La2GeBr2 (P-3m1, #164), neutral Br_La, 35-atom supercell, referenced to the pure elements | HSE06+D3(BJ) (remark: doubtful: it includes the strain energy of another functional's geometry) | formation energy: 3.45 eV